DFT results

Crystal; Symmetry; Case; Functional; Work function [eV]
YPd5Al2; I4/mmm; (116) surface; r2SCAN; 4.15